- Fe7W6 mu phase, (10-11) surface plane, d_slab = 8.0 Å: PBEsol net moment 0.49 μB/atom
- FeRhCo2 (space group I-4m2), (100) surface, 7.2 Å film: r²SCAN net moment 2.01 μB/atom
- ReMo4S9Te (space group Cm), ultrathin sheet, 1L nanosheet: r2SCAN+D3(BJ) net moment 0.03 μB/atom
- U2SiGeO8 (space group I-4): LDA (VWN) net moment 0.33 μB/atom
- K2RuOsO2Cl8 (space group P-1): rev-vdW-DF2 (remark: doubtful: it relaxed to a cell whose proportions differ from the given one's by over 8%) net moment 0.14 μB/atom
- W2VSi6 (space group Immm), (010) surface plane, d_slab = 3.9 Å: r2SCAN+rVV10 net moment 0.23 μB/atom
- Cr4AlTe8 (space group F-43m), (001) surface, 5.5 Å film: r²SCAN net moment 0.85 μB/atom
- Pb2RuSrO6 (space group P2_1/c), (001) surface plane, d_slab = 16.6 Å: HSE06 net moment 0.20 μB/atom